Computed values

compound & symmetry & case & functional & remark & transition level above valence band (-2/-3) [eV] & transition level below conduction band (-2/-3) [eV] \\
\hline
rutile MgF2 & P42/mnm & Ir on Mg's site & HSE06 & spin-orbit coupling matters here, and is left out; less sure for a partly filled d or f shell; a charge may not be stable; the host's gap may be too narrow & 9.39 & 0.08 \\